Calculated properties

With r2SCAN+D3(BJ), we obtain for a 2D form of CuI an ionisation energy of 4.96 eV.
Calculations on a 2D form of Si$_{3}$H (bilayer, parallel stacking, H above a hollow site) with rev-vdW-DF2 yield an ionisation energy of 4.83 eV.
With vdW-DF-cx, we obtain for a 2D form of AsSbSe$_{2}$Te (two monolayers stacked with a 180° twist, selenium above selenium) (remark: doubtful) an ionisation energy of 5.43 eV.
With HSE03, we obtain for a 2D form of InTe (180°-twisted bilayer, Te-on-In stacking) an ionisation energy of 5.32 eV.